DFT results

PtS (P42/m)
functional: GFN1-xTB (tight binding)
remark: doubtful
hole effective mass (harmonic mean over directions): 0.744 m0